First-principles data

## fourth transition state in the aqueous cleavage of the Si-O bond of Si(NH2)3-OSiH3 (a cluster model of silicon oxynitride) by HF with HCl, 3 further explicit waters, etchant at 1 mol/L, its parts already together, associative path; at this point: H transfer
B3LYP-D4/C-PCM results
Si-O distance (bond to the leaving group): 1.870 Å
magnitude of the imaginary frequency: 521 cm-1

## second intermediate in the aqueous cleavage of the Si-O bond of SiF3-OGa(OH)2(H2O) (a cluster model of a silicate of Ga) by HF with H3O⁺, 3 further explicit waters, etchant at 1 mol/L, its parts already together, associative path; at this point: adduct
B3LYP-D4/C-PCM results
Si-O distance (bond to the leaving group): 1.693 Å

## transition state 2 of the SiF3-OSiH3 + HF2⁻ reaction in aqueous solution (Si–O scission, cluster model of SiO2), 6 further explicit waters, etchant at 1 mol/L, associative path; at this point: Si-F forms and H transfer
B3LYP-D4/C-PCM results
Si-O distance (bond to the leaving group): 1.682 Å
magnitude of the imaginary frequency: 76 cm-1
Si-F distance (forming bond): 2.758 Å
angle between the forming bond and the bond to the leaving group: 76 degrees

## third transition state for neutral hydrolysis of the Si-O bond of Si(OH)3-OSi(OH)3, a cluster model of SiO2, in pure water, 6 further explicit waters, in pure water, associative path; at this point: H transfer
B3LYP-D4/C-PCM results
Si-O distance (bond to the leaving group): 1.881 Å
magnitude of the imaginary frequency: 517 cm-1

## reaction of SiHI2OH with H2O to form SiI2(OH)2 and H2 in the gas phase
ωB97X-D3(BJ) results
Si-O distance (new bond in the first product): 1.62 Å
Si-O Mayer bond order (new bond in the first product): 1.34
Hirshfeld charge on the Si in the first product: 0.38 e
H-H distance (new bond in the second product): 0.76 Å
H-H Mayer bond order (new bond in the second product): 1.00

## TS1 for aqueous H3PO4-assisted Si–O hydrolysis of the SiGe model cluster Si(GeH3)3-OH, 3 further explicit waters, etchant at 1 mol/L, associative path; at this point: Si-O forms and 2 H transfers
B3LYP-D4/C-PCM results
Si-O distance (bond to the leaving group): 1.823 Å
magnitude of the imaginary frequency: 321 cm-1
Si-O distance (forming bond): 2.520 Å
angle between the forming bond and the bond to the leaving group: 176 degrees

## second intermediate in the aqueous cleavage of the Si-O bond of Si(CF3)(OH)2-OSiH3 (a cluster model of a low-k film or a silane's monolayer) by HF, 3 further explicit waters, etchant at 1 mol/L, associative path; at this point: adduct
B3LYP-D4/C-PCM results
Si-O distance (bond to the leaving group): 1.851 Å
Si-F distance (new bond): 1.693 Å
angle between the new bond and the bond to the leaving group: 179 degrees

## the second transition state in the aqueous cleavage of the Si-O bond of Si(OH)3-OC(O)CH3 (a cluster model of deposited SiO2) by OH⁻, 3 further explicit waters, etchant at 1 mol/L, associative path; at this point: Si-O breaks
B3LYP-D4/C-PCM results
Si-O distance (bond to the leaving group): 2.206 Å
magnitude of the imaginary frequency: 127 cm-1

## third transition state in the aqueous cleavage of the Si-O bond of SiF3-OSiH3 (a cluster model of SiO2) by acetic acid, 3 further explicit waters, etchant at 1 mol/L, associative path; at this point: 2 H transfers
B3LYP-D4/C-PCM results
Si-O distance (bond to the leaving group): 1.798 Å
magnitude of the imaginary frequency: 517 cm-1

## transition state 2 of the Si(OSiH3)F2-OSiH3 + HF2⁻ reaction in aqueous solution (Si–O scission, cluster model of SiO2), no further explicit waters, etchant at 1 mol/L, associative path; at this point: Si-F forms and H transfer
B3LYP-D4/C-PCM results
Si-O distance (bond to the leaving group): 1.663 Å
magnitude of the imaginary frequency: 640 cm-1
Si-F distance (forming bond): 2.205 Å
angle between the forming bond and the bond to the leaving group: 166 degrees

## transition state of the gas-phase ligand exchange Cu(dmap)2 + SiH(CH3)3 → CuH(dmap) + Si(CH3)3(OCH(CH2N(CH3)2)(CH3)), doublet path; dmap: 1-dimethylamino-2-propoxide
ωB97X-D3(BJ) results
Si-O distance (forming bond): 1.90 Å
Si-O Mayer bond order (forming bond): 0.55

## intermediate in the aqueous cleavage of the Si-O bond of Si((CH2)3NH2)(OH)2-OSiH3 (a cluster model of a low-k film or a silane's monolayer) by H3PO4, 3 further explicit waters, etchant at 1 mol/L, associative path; at this point: adduct
B3LYP-D4/C-PCM results
Si-O distance (bond to the leaving group): 1.750 Å